DFT results

PBEsol predicts that Si: silicon with 1 As, 2 N and 1 H added, in charge state +1, structure d40f9e has an energy from the start of -0.87 eV.